Relaxed structures from a DFT study of Cu substituting for Co at the coincidence interface of B20 CoSi(001) with O-terminated α-quartz SiO2(0001)

They can include metastable forms and reference structures, such as a clean host or a free molecule. Learned potentials proposed many of the starting structures, and made any amorphous part.

A periodic cell (Co80CuO84Si116), relaxed in r2SCAN with the first 53 atoms held:
281
Lattice="8.7644 0 0 -4.3822 17.5288 0 0.4487 0.4788 22.386" pbc="T T T"
Si 4.961 2.106 0.055
Si 5.24 7.024 0.192
Co 1.742 8.999 0.379
Si 0.798 11.449 0.407
Si 0.875 2.585 0.453
Si -3.545 15.672 0.505
Si 0.904 15.664 0.513
Co 1.72 0.313 0.612
Co 6.08 4.742 0.554
Co 1.71 4.808 0.555
Si 0.775 6.864 0.585
Co 6.117 9.206 0.722
Co 1.696 13.531 0.729
Co 6.09 0.322 0.773
Co -2.66 13.545 0.801
Si -0.496 4.602 1.247
Si 8.269 0.207 1.279
Si -0.508 8.976 1.32
Si 3.877 13.313 1.329
Si 3.868 0.141 1.441
Co 3.057 2.437 1.383
Si 3.843 4.599 1.356
Co -1.408 6.84 1.446
Co 3.075 6.915 1.446
Si 3.875 9.056 1.356
Co -1.292 11.284 1.366
Si -0.504 13.457 1.439
Co 7.423 2.461 1.516
Co 2.893 11.208 1.535
Co -1.381 15.606 1.588
Co 3.031 15.618 1.562
Si 5.923 9.866 20.24
Si 1.779 1.91 20.289
Si 1.935 6.838 20.293
Si 1.665 12.05 20.29
Si -2.712 14.77 20.303
Si 1.408 17.558 20.334
Si 5.902 5.007 20.362
O 5.599 11.293 20.96
O 2.257 5.487 21.055
O 2.32 0.68 21.152
O 5.605 1.396 21.216
O 0.958 2.953 21.24
O -2.026 13.551 21.185
O 5.63 6.295 21.336
O 5.339 15.816 21.296
O 1.158 16.252 21.252
O 1.503 8 21.426
O 6.083 8.739 21.401
O 1.635 10.843 21.438
O 1.351 13.187 21.415
O 6.093 3.86 21.544
Si -2.283 12.115 22.076
Co 0.837 1.567 2.688
Co 5.19 1.589 2.739
Si 1.706 3.798 2.691
Si 6.035 3.792 2.655
Co 0.837 5.942 2.711
Co 5.183 5.952 2.687
Si 1.688 8.199 2.693
Si 6.039 8.172 2.729
Co 0.756 10.285 2.695
Co 5.197 10.338 2.791
Si -2.734 12.512 2.775
Si 1.662 12.566 2.793
Co 0.807 14.726 2.842
Co 5.153 14.711 2.781
Si -2.721 16.946 2.783
Si 1.688 16.942 2.814
Si -1.332 5.949 3.526
Si 3.064 5.975 3.542
Si -1.355 10.354 3.545
Si 3.052 1.589 3.561
Si 7.442 1.59 3.57
Co -0.406 3.725 3.598
Co 3.933 3.715 3.605
Co -0.444 8.096 3.619
Co 3.939 8.116 3.638
Si 3.044 10.353 3.585
Si -1.348 14.734 3.641
Si 3.042 14.734 3.635
Co -0.457 12.479 3.671
Co 3.913 12.479 3.685
Co -0.449 16.876 3.701
Co 3.945 16.888 3.675
Co 1.739 0.277 4.939
Co 6.132 0.264 4.947
Si 5.256 2.399 4.944
Co 1.756 4.633 4.876
Co 6.127 4.625 4.861
Si 0.88 6.777 4.927
Si 5.254 6.763 4.921
Co 1.732 9.03 4.888
Co 6.102 9.022 4.899
Co -2.652 13.409 4.939
Si 0.874 2.401 4.955
Si 0.858 11.163 4.965
Si 5.245 11.171 4.99
Co 1.733 13.404 4.973
Si -3.532 15.563 5.002
Si 0.869 15.566 5.038
Si -0.5 4.594 5.728
Si 3.888 4.577 5.74
Si -0.529 8.979 5.742
Si 3.857 0.216 5.841
Si 8.25 0.213 5.822
Co 3.015 2.428 5.841
Co 7.398 2.456 5.803
Co -1.376 6.817 5.767
Co 3.017 6.826 5.8
Si 3.868 8.974 5.77
Co -1.378 11.222 5.847
Si -0.501 13.367 5.801
Si 3.865 13.352 5.817
Co 2.969 11.222 5.852
Co -1.39 15.641 5.857
Co 2.998 15.621 5.881
Co 0.779 1.533 7.111
Co 5.198 1.514 7.075
Si 1.696 3.738 7.124
Co 0.835 5.901 7.065
Co 5.205 5.903 7.062
Si 1.698 8.124 7.138
Si 6.061 8.142 7.098
Co 0.818 10.24 7.067
Co 5.167 10.283 7.112
Co 0.831 14.681 7.15
Co 5.148 14.703 7.125
Si 6.094 3.726 7.176
Si -2.727 12.539 7.194
Si -2.724 16.918 7.236
Si 1.668 16.947 7.307
Si 1.659 12.481 7.38
Si -1.366 14.652 7.835
Co 3.95 3.739 7.923
Si 3.053 5.945 7.929
Si -1.293 5.989 7.921
Co -0.445 8.089 7.934
Si 3 10.285 7.929
Si 7.392 1.535 7.967
Co -0.416 3.77 7.955
Co 3.907 8.068 8.044
Si -1.236 10.417 8.031
Co 3.915 12.475 8.008
Co -0.539 12.583 8.019
Si 2.973 14.666 7.958
Si 3.16 1.596 8.085
Co 3.887 16.902 8.097
Co -0.468 16.844 8.211
Co 1.689 0.375 9.249
Co 6.179 4.721 9.204
Co 6.149 9.05 9.171
Co 1.713 4.652 9.258
Si 5.317 6.799 9.327
Co -2.744 13.398 9.349
Si 0.839 6.805 9.421
Co 1.773 8.918 9.386
Si 5.247 11.114 9.44
Co 1.781 15.985 9.435
Si 0.778 2.438 9.518
Co 0.692 11.114 9.453
Co 5.433 0.86 9.594
Co 1.988 13.366 9.616
Si -2.401 15.736 9.725
Co 7.207 2.645 9.848
Co -0.386 14.639 9.819
Si 4.045 4.681 9.922
Cu 4.152 15.127 9.877
Si -0.487 9.119 9.988
Co 2.941 11.075 9.971
Co 3.065 2.536 10.115
Co -1.308 6.995 10.128
Si 4.026 9.033 10.145
Si -0.492 4.729 10.162
Co 2.992 6.682 10.219
Si 3.181 17.676 10.185
Si -0.885 12.502 10.38
Si 3.522 0.225 10.521
Si 4.079 12.899 10.57
Si 1.652 14.782 11.285
Si 5.693 2.139 11.386
Si 1.911 5.104 11.41
Si 1.599 10.019 11.41
O 4.043 8.07 11.574
O 3.814 17.696 11.731
O 0.218 4.947 11.884
O 4.267 2.759 12.001
O 7.142 6.801 11.986
O -1.238 12.125 11.959
O 0.155 14.981 11.999
O -1.114 17.213 12.083
O 0.142 9.942 12.22
O 4.322 12.834 12.2
O 2.567 14.761 12.643
O 6.52 1.884 12.793
O 2.535 4.523 12.795
O 2.502 9.736 12.768
Si -0.681 5.972 12.932
Si -0.474 16.074 13.047
Si 7.871 1.008 13.088
Si 3.616 8.611 13.072
Si -0.562 11.151 13.06
Si 3.648 3.482 13.335
Si 3.652 13.773 13.327
O 0.348 1.94 13.569
O 0.461 6.828 13.686
O 4.86 9.28 13.811
O 0.514 12.022 13.887
O 0.632 16.804 13.947
O 7.348 4.987 13.976
O 3.007 7.416 13.971
O 4.775 14.698 13.983
O -1.473 15.262 14.011
O 4.782 4.284 14.116
O -1.571 10.42 14.055
O 2.91 2.362 14.213
O 3.141 17.535 14.306
O 2.974 12.833 14.439
Si 1.426 2.04 14.787
Si 1.633 7.064 14.766
Si 6.032 9.65 14.845
Si -2.677 14.657 14.9
Si 6.138 4.56 14.952
Si 1.779 17.082 15.046
Si 1.611 12.243 15.054
O -2.402 13.15 15.446
O 1.482 0.611 15.51
O 6.562 8.289 15.543
O 1.859 5.732 15.632
O 6.545 3.209 15.725
O 1.217 8.294 15.722
O 1.969 10.835 15.742
O 1.063 3.214 15.837
O 2.1 15.715 15.834
O 5.653 0.726 16.041
O 5.841 5.763 15.984
O 5.51 10.673 15.981
O 1.042 13.299 16.144
O -2.956 15.571 16.187
Si 1.483 9.591 16.639
Si 5.879 12.118 16.609
Si 1.432 4.558 16.659
Si 6.109 7.202 16.66
Si -3.013 17.086 16.721
Si 6.01 2.117 16.797
Si 1.478 14.672 16.897
O 4.725 7.693 17.334
O 4.525 12.628 17.323
O 0.102 9.999 17.368
O 4.699 2.702 17.523
O 0.099 4.969 17.472
O 0.165 15.335 17.548
O 4.349 17.254 17.507
O -1.709 17.281 17.648
O 2.69 4.377 17.651
O 2.633 9.283 17.72
O -1.681 11.946 17.687
O 7.277 7.064 17.768
O 7.193 1.87 17.86
O 2.611 14.343 18.003
Si 3.819 8.459 18.425
Si -0.635 10.959 18.431
Si 3.782 3.575 18.53
Si -0.535 6 18.544
Si 3.78 13.368 18.547
Si -0.672 16.367 18.479
Si 8.165 0.8 18.587
O 0.701 1.551 19.133
O 0.346 17.438 19.13
O 4.732 9.519 19.233
O 0.46 11.843 19.236
O 4.744 4.629 19.326
O 0.653 6.786 19.285
O 4.902 14.189 19.343
O 3.202 7.397 19.454
O -1.435 10.004 19.464
O 3.053 12.266 19.506
O -1.504 15.437 19.495
O 3.049 2.629 19.58
O 7.301 5.185 19.594
O 2.912 17.576 19.724

A periodic cell (Co80CuO84Si116), relaxed in r2SCAN with the first 53 atoms held:
281
Lattice="8.7644 0 0 -4.3822 17.5288 0 0.4487 0.4788 22.386" pbc="T T T"
Si 4.961 2.106 0.055
Si 5.24 7.024 0.192
Co 1.742 8.999 0.379
Si 0.798 11.449 0.407
Si 0.875 2.585 0.453
Si -3.545 15.672 0.505
Si 0.904 15.664 0.513
Co 1.72 0.313 0.612
Co 6.08 4.742 0.554
Co 1.71 4.808 0.555
Si 0.775 6.864 0.585
Co 6.117 9.206 0.722
Co 1.696 13.531 0.729
Co 6.09 0.322 0.773
Co -2.66 13.545 0.801
Si -0.496 4.602 1.247
Si 8.269 0.207 1.279
Si -0.508 8.976 1.32
Si 3.877 13.313 1.329
Si 3.868 0.141 1.441
Co 3.057 2.437 1.383
Si 3.843 4.599 1.356
Co -1.408 6.84 1.446
Co 3.075 6.915 1.446
Si 3.875 9.056 1.356
Co -1.292 11.284 1.366
Si -0.504 13.457 1.439
Co 7.423 2.461 1.516
Co 2.893 11.208 1.535
Co -1.381 15.606 1.588
Co 3.031 15.618 1.562
Si 5.923 9.866 20.24
Si 1.779 1.91 20.289
Si 1.935 6.838 20.293
Si 1.665 12.05 20.29
Si -2.712 14.77 20.303
Si 1.408 17.558 20.334
Si 5.902 5.007 20.362
O 5.599 11.293 20.96
O 2.257 5.487 21.055
O 2.32 0.68 21.152
O 5.605 1.396 21.216
O 0.958 2.953 21.24
O -2.026 13.551 21.185
O 5.63 6.295 21.336
O 5.339 15.816 21.296
O 1.158 16.252 21.252
O 1.503 8 21.426
O 6.083 8.739 21.401
O 1.635 10.843 21.438
O 1.351 13.187 21.415
O 6.093 3.86 21.544
Si -2.283 12.115 22.076
Co 0.837 1.567 2.684
Co 5.19 1.591 2.733
Si 1.706 3.799 2.688
Si 6.034 3.794 2.652
Co 0.836 5.944 2.709
Co 5.181 5.954 2.685
Si 1.686 8.201 2.694
Si 6.037 8.174 2.731
Co 0.752 10.286 2.698
Co 5.192 10.338 2.795
Si -2.736 12.511 2.781
Si 1.658 12.563 2.795
Co 0.804 14.723 2.843
Co 5.153 14.709 2.785
Si -2.722 16.943 2.783
Si 1.687 16.94 2.812
Si -1.334 5.952 3.525
Si 3.062 5.979 3.542
Si -1.36 10.355 3.548
Si 3.052 1.588 3.556
Si 7.443 1.589 3.566
Co -0.407 3.727 3.592
Co 3.932 3.716 3.601
Co -0.448 8.097 3.619
Co 3.937 8.119 3.64
Si 3.038 10.355 3.591
Si -1.351 14.731 3.649
Si 3.04 14.729 3.634
Co -0.462 12.479 3.678
Co 3.91 12.479 3.69
Co -0.45 16.872 3.701
Co 3.945 16.882 3.675
Co 1.74 0.275 4.935
Co 6.136 0.264 4.94
Si 0.874 2.401 4.945
Si 5.258 2.4 4.934
Co 1.752 4.634 4.87
Co 6.124 4.628 4.854
Si 0.875 6.778 4.927
Si 5.247 6.766 4.921
Co 1.725 9.028 4.889
Co 6.094 9.023 4.905
Si 0.849 11.161 4.977
Si 5.23 11.169 5.001
Co -2.659 13.405 4.954
Co 1.726 13.398 4.974
Si -3.53 15.558 5.014
Si 0.864 15.562 5.035
Si -0.501 4.591 5.721
Si 3.883 4.581 5.732
Si -0.532 8.976 5.743
Si 3.859 0.215 5.833
Si 8.251 0.209 5.82
Co 3.018 2.429 5.829
Co 7.398 2.455 5.796
Co -1.386 6.814 5.767
Co 3.008 6.832 5.801
Si 3.856 8.977 5.78
Co -1.393 11.217 5.848
Si -0.515 13.357 5.825
Si 3.857 13.353 5.829
Co 2.963 11.218 5.869
Co -1.388 15.627 5.879
Co 2.996 15.618 5.875
Co 0.772 1.541 7.091
Co 5.215 1.52 7.06
Si 1.694 3.734 7.114
Co 0.832 5.894 7.06
Co 5.199 5.9 7.059
Si 1.688 8.129 7.146
Si 6.049 8.141 7.11
Co 0.796 10.246 7.081
Co 5.151 10.282 7.127
Co 0.809 14.682 7.141
Co 5.148 14.706 7.147
Si 6.089 3.724 7.157
Si -2.738 12.536 7.208
Si -2.715 16.934 7.216
Si 1.64 12.504 7.339
Si 1.691 16.957 7.281
Co 3.947 3.739 7.912
Co -0.42 3.755 7.946
Si 3.049 5.944 7.927
Si 7.458 5.958 7.907
Co -0.468 8.059 7.923
Si -1.348 14.687 7.92
Si 7.4 1.536 7.979
Si 2.989 10.296 7.969
Si -1.28 10.383 8.015
Co 3.892 12.482 8.039
Si 2.953 14.687 7.951
Si 3.18 1.601 8.07
Co 3.9 8.072 8.069
Co -0.561 12.531 8.06
Co -0.433 16.883 8.135
Co 3.903 16.909 8.117
Co 1.698 0.406 9.214
Co 6.167 4.688 9.197
Co 6.16 9.051 9.203
Co 1.717 4.636 9.251
Si 5.302 6.777 9.323
Co -2.757 13.44 9.325
Si 0.827 6.769 9.401
Co 1.727 8.9 9.395
Co 1.687 16.035 9.42
Si 0.793 2.446 9.515
Si 5.26 11.139 9.468
Cu 0.705 11.151 9.482
Co 5.413 0.865 9.592
Co 1.861 13.412 9.57
Si -2.753 15.763 9.739
Co 3.919 15.033 9.845
Co 7.213 2.629 9.867
Si 4.04 4.66 9.919
Si -0.481 8.937 10.013
Co 3.011 11.058 10.039
Co -0.558 15.071 9.967
Co 3.099 2.519 10.103
Co -1.338 6.907 10.126
Si -0.492 4.694 10.161
Co 2.982 6.673 10.213
Si 4.022 9.029 10.164
Si 3.164 17.597 10.198
Si -0.853 12.837 10.366
Si -0.884 17.576 10.493
Si 4.029 12.957 10.578
Si 1.674 14.784 11.282
Si 5.67 2.111 11.391
Si 1.923 5.085 11.405
Si 1.692 9.968 11.434
O 4.041 8.02 11.574
O 3.805 17.697 11.733
O 0.236 4.919 11.882
O -1.133 12.281 11.9
O 4.243 2.708 12.013
O 7.129 6.738 11.995
O 0.167 15.067 11.992
O 0.175 10.084 12.109
O -1.14 17.268 12.129
O 4.294 12.811 12.207
O 2.536 14.743 12.678
O 6.525 1.89 12.79
O 2.555 4.519 12.791
O 2.449 9.585 12.844
Si -0.653 5.946 12.932
Si -0.539 11.245 12.998
Si 7.876 1.015 13.088
Si 3.638 8.524 13.091
Si -0.481 16.127 13.074
Si 3.66 3.474 13.338
Si 3.65 13.767 13.336
O 0.36 1.941 13.566
O 0.497 6.828 13.651
O 4.876 9.245 13.788
O -1.594 10.464 13.918
O 0.518 12.057 13.9
O 7.404 4.969 14.003
O 3.069 7.324 14.009
O 4.79 14.694 13.962
O -1.459 15.279 14.03
O 0.63 16.845 13.974
O 4.822 4.277 14.08
O 2.917 2.387 14.251
O 3.148 17.546 14.311
O 2.991 12.836 14.471
Si 1.429 2.034 14.794
Si 1.653 7.033 14.761
Si 6.064 9.674 14.781
Si 6.157 4.573 14.945
Si -2.675 14.668 14.899
Si 1.617 12.253 15.069
Si 1.79 17.099 15.062
O -2.384 13.168 15.447
O 1.496 0.593 15.492
O 6.609 8.333 15.518
O 1.821 5.696 15.628
O 1.248 8.28 15.703
O 1.956 10.834 15.741
O 6.543 3.236 15.752
O 2.105 15.723 15.837
O 1.043 3.178 15.868
O 5.845 5.808 15.934
O 5.541 10.696 15.916
O 5.678 0.74 16.065
O 1.044 13.305 16.159
O -2.982 15.569 16.189
Si 6.136 7.237 16.626
Si 1.491 9.577 16.629
Si 5.895 12.12 16.594
Si 1.414 4.532 16.672
Si -3.019 17.087 16.717
Si 6.014 2.136 16.816
Si 1.487 14.68 16.904
O 4.758 7.72 17.32
O 4.541 12.608 17.326
O 0.11 9.97 17.37
O 4.69 2.705 17.529
O 0.088 4.948 17.49
O 4.339 17.279 17.492
O 0.176 15.342 17.559
O -1.716 17.274 17.647
O 2.681 4.375 17.657
O 7.301 7.07 17.736
O 2.645 9.278 17.706
O -1.665 11.927 17.668
O 7.191 1.898 17.888
O 2.63 14.344 17.997
Si 3.829 8.456 18.417
Si -0.626 10.942 18.424
Si 3.777 3.578 18.536
Si -0.535 6.006 18.538
Si 3.79 13.359 18.542
Si -0.673 16.37 18.482
Si 8.162 0.81 18.589
O 0.705 1.549 19.133
O 0.339 17.445 19.134
O 4.728 9.519 19.239
O 0.465 11.831 19.231
O 4.741 4.632 19.329
O 0.654 6.787 19.283
O 4.909 14.184 19.339
O 3.202 7.39 19.441
O -1.437 9.999 19.46
O 3.053 12.267 19.505
O -1.502 15.438 19.497
O 3.05 2.631 19.587
O 7.294 5.203 19.59
O 2.911 17.574 19.719

A periodic cell (Co80CuO84Si116), relaxed in r2SCAN with the first 53 atoms held:
281
Lattice="8.7644 0 0 -4.3822 17.5288 0 0.4487 0.4788 22.386" pbc="T T T"
Si 4.961 2.106 0.055
Si 5.24 7.024 0.192
Co 1.742 8.999 0.379
Si 0.798 11.449 0.407
Si 0.875 2.585 0.453
Si -3.545 15.672 0.505
Si 0.904 15.664 0.513
Co 1.72 0.313 0.612
Co 6.08 4.742 0.554
Co 1.71 4.808 0.555
Si 0.775 6.864 0.585
Co 6.117 9.206 0.722
Co 1.696 13.531 0.729
Co 6.09 0.322 0.773
Co -2.66 13.545 0.801
Si -0.496 4.602 1.247
Si 8.269 0.207 1.279
Si -0.508 8.976 1.32
Si 3.877 13.313 1.329
Si 3.868 0.141 1.441
Co 3.057 2.437 1.383
Si 3.843 4.599 1.356
Co -1.408 6.84 1.446
Co 3.075 6.915 1.446
Si 3.875 9.056 1.356
Co -1.292 11.284 1.366
Si -0.504 13.457 1.439
Co 7.423 2.461 1.516
Co 2.893 11.208 1.535
Co -1.381 15.606 1.588
Co 3.031 15.618 1.562
Si 5.923 9.866 20.24
Si 1.779 1.91 20.289
Si 1.935 6.838 20.293
Si 1.665 12.05 20.29
Si -2.712 14.77 20.303
Si 1.408 17.558 20.334
Si 5.902 5.007 20.362
O 5.599 11.293 20.96
O 2.257 5.487 21.055
O 2.32 0.68 21.152
O 5.605 1.396 21.216
O 0.958 2.953 21.24
O -2.026 13.551 21.185
O 5.63 6.295 21.336
O 5.339 15.816 21.296
O 1.158 16.252 21.252
O 1.503 8 21.426
O 6.083 8.739 21.401
O 1.635 10.843 21.438
O 1.351 13.187 21.415
O 6.093 3.86 21.544
Si -2.283 12.115 22.076
Co 0.833 1.565 2.69
Co 5.192 1.592 2.74
Si 1.706 3.797 2.69
Si 6.038 3.793 2.652
Co 0.841 5.942 2.712
Co 5.187 5.954 2.683
Si 1.69 8.199 2.692
Si 6.043 8.175 2.727
Co 0.759 10.286 2.694
Co 5.2 10.341 2.79
Si -2.734 12.516 2.778
Si 1.662 12.568 2.793
Co 0.803 14.727 2.843
Co 5.149 14.712 2.786
Si -2.726 16.945 2.791
Si 1.687 16.944 2.816
Si -1.321 5.953 3.524
Si 3.069 5.978 3.542
Si -1.35 10.356 3.542
Si 3.051 1.586 3.558
Si 7.44 1.595 3.577
Co -0.406 3.722 3.602
Co 3.938 3.717 3.601
Co -0.438 8.096 3.617
Co 3.942 8.119 3.634
Si 3.047 10.355 3.585
Si -1.355 14.735 3.646
Si 3.038 14.74 3.64
Co -0.459 12.483 3.673
Co 3.913 12.484 3.689
Co -0.454 16.878 3.699
Co 3.937 16.893 3.692
Si 5.272 2.416 4.948
Co 1.758 4.632 4.873
Co 6.149 4.634 4.852
Si 0.886 6.776 4.936
Si 5.266 6.77 4.906
Co 1.741 9.026 4.886
Co 6.114 9.024 4.894
Co -2.668 13.412 4.946
Co 1.725 0.28 4.95
Co 6.131 0.273 4.955
Si 0.865 2.397 4.962
Si 0.859 11.161 4.96
Si 5.245 11.173 4.989
Co 1.732 13.404 4.971
Si -3.55 15.566 5.022
Si 0.864 15.571 5.032
Si -0.48 4.594 5.743
Si 3.901 4.585 5.727
Si -0.514 8.972 5.743
Si 3.867 0.209 5.836
Co 3.014 2.422 5.809
Co 7.411 2.48 5.831
Co -1.362 6.812 5.772
Co 3.031 6.819 5.801
Si 3.878 8.971 5.767
Co -1.377 11.223 5.846
Si -0.516 13.369 5.806
Si 3.86 13.359 5.828
Si 8.22 0.236 5.864
Co 2.972 11.22 5.851
Co -1.408 15.633 5.856
Co 2.986 15.636 5.898
Co 5.269 5.903 7.043
Co 0.764 1.552 7.146
Co 5.223 1.55 7.062
Si 1.716 3.752 7.097
Co 0.848 5.889 7.077
Si 1.718 8.11 7.139
Si 6.096 8.165 7.081
Co 0.831 10.232 7.058
Co 5.177 10.287 7.108
Co 0.813 14.686 7.124
Si 6.137 3.787 7.206
Si -2.731 12.541 7.194
Co 5.127 14.72 7.169
Si -2.76 16.911 7.229
Si 1.646 12.482 7.347
Si 1.67 16.973 7.311
Co 3.987 3.717 7.87
Si 3.131 5.909 7.933
Co -0.411 8.067 7.939
Si 3.005 10.277 7.928
Si -1.384 14.667 7.867
Si 3.174 1.545 7.979
Si 7.434 5.935 7.958
Co 3.928 8.067 8.015
Si -1.221 10.423 8.02
Co 3.902 12.469 8.015
Co -0.536 12.588 8.034
Si 2.93 14.65 7.955
Si 7.351 1.681 8.136
Co -0.394 3.756 8.061
Co -0.457 16.808 8.134
Co 3.831 16.973 8.19
Co 1.762 0.326 9.226
Si 5.396 6.823 9.214
Co 6.19 9.055 9.163
Si 1.149 2.447 9.348
Co 1.814 4.612 9.26
Co -2.755 13.36 9.34
Si 0.919 6.761 9.416
Co 1.808 8.886 9.39
Co 0.709 11.082 9.433
Si 5.254 11.105 9.444
Co 1.609 15.874 9.421
Co 5.668 0.757 9.558
Co 6.306 3.37 9.57
Co 1.904 13.274 9.619
Si -2.71 15.665 9.74
Co 3.925 14.981 9.835
Si 4.199 4.495 9.885
Co -0.53 14.762 9.892
Co 3.32 2.377 10.029
Si -0.454 9.13 9.972
Co 2.957 11.043 9.98
Si -0.59 4.734 10.092
Co -1.251 6.979 10.072
Si 4.063 9.002 10.134
Co 3.119 6.585 10.209
Si -0.844 12.538 10.366
Si 3.146 17.213 10.356
Si -0.719 17.499 10.398
Si 4.069 12.892 10.592
Cu 5.931 5.363 11.012
Si 5.744 2.145 11.293
Si 1.67 14.666 11.291
Si 1.949 5.034 11.388
Si 1.617 9.997 11.412
O 4.081 8.04 11.567
O 0.242 4.888 11.847
O 3.873 17.656 11.765
O -1.201 12.131 11.938
O 4.26 2.487 12.035
O 7.067 6.633 12.029
O 0.167 14.89 12.008
O -1.042 17.133 12.003
O 0.164 9.942 12.226
O 4.319 12.754 12.221
O 6.704 2.02 12.634
O 2.565 4.377 12.74
O 2.549 14.679 12.677
O 2.516 9.694 12.769
Si -0.625 5.869 12.938
Si -0.544 11.157 13.05
Si -0.449 16.024 13.024
Si 7.933 1.05 13.069
Si 3.638 8.578 13.061
Si 3.7 3.361 13.294
Si 3.67 13.717 13.341
O 0.45 1.922 13.549
O 0.482 6.821 13.615
O 4.878 9.25 13.803
O 0.534 12.026 13.881
O 0.653 16.782 13.912
O 4.872 4.237 13.962
O 7.452 4.91 14.029
O 3.025 7.377 13.957
O -1.564 10.423 14.037
O 4.792 14.668 13.964
O -1.461 15.255 14.01
O 2.986 2.348 14.315
O 3.106 17.638 14.305
O 3.013 12.792 14.48
Si 1.635 7.048 14.734
Si 1.476 2.016 14.811
Si 6.048 9.64 14.831
Si 6.156 4.517 14.915
Si -2.665 14.637 14.891
Si 1.769 17.094 15.03
Si 1.619 12.237 15.06
O -2.389 13.131 15.438
O 1.482 0.579 15.516
O 6.577 8.276 15.529
O 1.814 5.708 15.597
O 6.507 3.174 15.718
O 1.213 8.282 15.681
O 1.942 10.827 15.757
O 2.122 15.731 15.816
O 1.067 3.181 15.852
O 5.819 5.75 15.902
O 5.601 0.704 16.043
O 5.517 10.656 15.968
O 1.048 13.315 16.126
O -2.955 15.543 16.182
Si 6.115 7.169 16.623
Si 1.484 9.56 16.63
Si 5.895 12.097 16.601
Si 1.438 4.536 16.652
Si -3.007 17.055 16.727
Si 5.991 2.084 16.8
Si 1.5 14.682 16.88
O 4.748 7.652 17.335
O 4.551 12.603 17.334
O 0.114 9.942 17.393
O 4.702 2.681 17.549
O 0.12 4.927 17.496
O 4.362 17.221 17.524
O 2.721 4.386 17.617
O 0.194 15.338 17.55
O -1.699 17.26 17.643
O 7.293 7.008 17.717
O 2.658 9.241 17.679
O -1.653 11.915 17.663
O 7.199 1.833 17.833
O 2.64 14.339 17.974
Si 3.838 8.435 18.414
Si -0.621 10.933 18.431
Si 3.785 3.578 18.529
Si -0.524 5.977 18.54
Si 3.793 13.36 18.541
Si -0.66 16.357 18.48
Si 8.172 0.781 18.586
O 0.701 1.545 19.132
O 0.345 17.439 19.131
O 4.744 9.506 19.22
O 0.469 11.83 19.228
O 4.746 4.634 19.323
O 0.654 6.783 19.278
O 4.906 14.188 19.34
O 3.205 7.392 19.453
O -1.431 9.999 19.472
O 3.052 12.27 19.504
O -1.496 15.427 19.493
O 3.036 2.645 19.576
O 7.303 5.184 19.597
O 2.913 17.572 19.727
